Simulation summary

| Crystal | Symmetry | Method | Mass density [g/cc] | Energy relative to competing phases [meV/atom] | E_coh per atom [eV per atom] | N(EF) [per eV per atom] |
|---|---|---|---|---|---|---|
| rhombohedral Fe7Ir6Sb7 (iron iridium antimonide) | R3, rhombohedral | DFT-r2SCAN | 10.57 | 208 | 4.76 | 0.38 |
| K2Pd3Ge3 | P4/nmm | r2SCAN+rVV10 | 5.86 | 68 | 3.79 | 0.38 |